## Si0.5Ge0.5(100)-(2×1), with one H on each dimer atom, reaction Si-H* + Hf(NEtMe)4 → Si-Hf(NEtMe)3* + HNEtMe (ligand exchange on a hydrogen-ended surface), 1.22 nm² cell
HSE06-D3(BJ)//r2SCAN+rVV10 results
remark: not checked against measurements; one random arrangement of the alloy
reactant adsorption energy (negative if bound): -1.04 eV
ΔE_rxn from the separated reactants to the separated products: -0.46 eV
best-site reaction energy including product desorption, from separated reactants to separated products (best of the sites found): -0.61 eV
reaction energy excluding product desorption (separated reactants to adsorbed products): -0.86 eV
energy needed to release the adsorbed product into the gas phase: 0.40 eV